DFT results

r2SCAN+D3(BJ)+SOC gives BaSr2Te2S (space group C2/c, no. 15) a direction-averaged hole mass mh (harmonic mean) of 0.419 m₀ and an energy relative to the composition-weighted average of BaSr2S3 and BaSr2Te3 in their C2/c forms of 45.03 meV per atom.

SOGGA gives the (001) surface plane of monteponite (cadmium(II) oxide) (7.1 Å film) an electronic density of states near the Fermi level (within about 0.2 eV) of 0.155 states/eV per atom.

PET-OMAD-S (machine-learned potential) predicts that the point defect Ba_{Ca} in CaY3 (space group P63/mmc, no. 194) (1 in 6) has an energy of substitution of 0.39 eV.

DFT-PBEsol predicts that the point defect v_{Mg}^× in MgAl4O7 (space group C2/c, no. 15) (48-atom cell, from the pure elements) has a defect formation enthalpy ΔHf of 9.84 eV.

DFT-r2SCAN gives the point defect v_{In}^× (site 2 of 2) in MoPt12In3 (space group P4/mmm, no. 123) (32-atom cell) an electronic density of states near the Fermi level (within about 0.4 eV) of 0.697 states/eV per atom.

mBEEF predicts that the point defect Pb_{Na} in CsRbNa2S2 (space group P4mm, no. 99) (1 in 8) has a total magnetization of the cell of 0.999 μ_B and a largest single-site spin moment (m_max) of 0.229 μ_B.

DFT-r2SCAN predicts that Zn5Hg3Se4Te4 (space group Cm, no. 8) has a heat of formation of -0.47 eV per atom.

DFT-PBEsol predicts that the point defect Rh_{Ge}^× (9-fold site) in BaRh6Ge4 (space group P-6m2, no. 187) (33-atom cell) has an electronic density of states near the Fermi level (within about 0.4 eV) of 0.630 states/eV per atom.

DFT-HSE06 predicts that Cu4Si2TeSe5 (space group P1) has an energy relative to the composition-weighted average of Cu2SiSe3 and Cu2SiTe3 in their Cc forms of 16.75 meV per atom.

SCAN+rVV10 gives the (111) surface plane of cubic rubidium hexaiodopalladate (6.4 Å film) an E_vac − E_VBM of 5.79 eV.

MACE-MPA-0 (machine-learned potential) predicts that CaMg3Zn (space group P21/m, no. 11) has a polycrystalline shear modulus in the Voigt-Reuss-Hill approximation of 16.58 GPa, a VRH Young's modulus of 42.57 GPa, an isotropic Poisson ratio (VRH) of 0.284, a longitudinal wave velocity of the polycrystalline aggregate of 4.778 km s⁻¹, a transverse acoustic velocity vT in polycrystalline form of 2.626 km s⁻¹ and a Debye temperature ΘD from the average sound velocity of 299.5 K.

DFT-HSE06 gives the (110) surface of Hf2ZnIn (space group P4/mmm) (10.7 Å film) an electronic density of states near the Fermi level (within about 0.2 eV) of 0.790 states/eV per atom.

optPBE-vdW predicts that the (010) surface plane of La2NiTiO6 (space group P21/c, no. 14) (11.1 Å film) (remark: doubtful) has an E_vac − E_VBM of 5.20 eV.

DFT (LDA) predicts that ScAl2 (space group P6/mmm, no. 191) has an electronic density of states near the Fermi level (within about 0.2 eV) of 0.397 states/eV per atom and an average electron speed at the Fermi level of 5.329 10⁵ m/s.

DFT-PBEsol gives the point defect v_{F}^× in SrRhF6 (space group R-3m, no. 166) (24-atom cell, from the pure elements) a defect formation enthalpy ΔHf of 2.93 eV.

vdW-DF-cx predicts that Cu4LaSb3O4S2Se2 (space group I4mm, no. 107) (remark: doubtful: it includes the strain energy of another functional's geometry) has a heat of formation of -1.05 eV per atom.

r2SCAN+D3(BJ) gives the (110) surface plane of Y5Te (space group P4/mmm, no. 123) (10.7 Å film) a surface formation energy of 1.05 J/m^2.

DFT-HSE06 predicts that the (10-11) surface of ZrTi6Sb6 (space group P6/mmm) (8.6 Å film) (remark: doubtful: it includes the strain energy of another functional's geometry) has a surface formation energy of 1.26 J/m^2.

DFT (LDA) gives Sn substituting for As in In2Al2P3As (space group Fmm2) (1 in 4) (remark: doubtful: it includes the strain energy of another functional's geometry) an energy of substitution of 2.03 eV.

DFT-HSE06 predicts that Pt5Pd2Zn (space group Pbam, no. 55) has an electronic density of states near the Fermi level (within about 0.4 eV) of 0.767 states/eV per atom.

DFT-HSE06 gives the point defect Cl_{i}^× in Cs4Au2HCl (space group P2/m, no. 10) (32-atom cell) a calculated largest spacing between adjacent energy levels near the Fermi level of 1.339 eV and a calculated ε(lowest unoccupied) − ε(highest occupied) of 0.000 eV.

DFT-r2SCAN gives the (010) surface plane of W2MoVO8 (space group Cmmm, no. 65) (10.2 Å film) (remark: doubtful) an electron work function of 4.72 eV.

DFT (LDA) predicts that SrAsH (space group P21/m, no. 11) (remark: doubtful: it includes the strain energy of another functional's geometry) has a heat of formation of -0.78 eV per atom.

MACE-MPA-0+D3(BJ) (machine-learned potential) gives Bi5SbS9 (space group Cm, no. 8) a heat of formation of -0.46 eV per atom.